Computed values

hexagonal ReB₂, neutral interstitial O atom, 54-atom host supercell; AM05; DOS within ~0.4 eV of EF 0.207 states/eV per atom
delta-MoN [P6₃mc], neutral interstitial O atom, 32-atom host supercell; RPBE; DOS within ~0.4 eV of EF 0.425 states/eV per atom
IrRh₂Al₃ [C2/m]; TPSS (remark: doubtful); DOS within ~0.4 eV of EF 0.274 states/eV per atom
Cu, substitutional Au dopant, substituted fraction x = 1/27; DFT (LDA); DOS within ~0.4 eV of EF 0.285 states/eV per atom